First-principles data

Calculations on SbBr3 [P212121] with HSE06 hybrid DFT yield a calculated minimum direct band gap of 4.20 eV.
Calculations on TlY2Te3 [No. 164] with r2SCAN meta-GGA yield a magnetic moment per atom of 0.00 μ_B/atom.